| formula | system | theory | remark | distance from 5-fold coordinated tin to the nearest tellurium atom [Å] | maximum Sn-Te distance for Sn with 5 neighbors [Å] | distance from 5-fold coordinated silicon to the nearest tellurium atom [Å] | maximum Si-Te distance for Si with 5 neighbors [Å] |
|---|---|---|---|---|---|---|---|
| single layer SnSiTe2 of SnS type (upper: Si and Te, lower: Sn and Te) | structure relaxed starting from a polar configuration | r2SCAN+rVV10 | not checked against measurements; another form is lower than the polar one | 2.89 | 3.36 | 2.65 | 3.60 |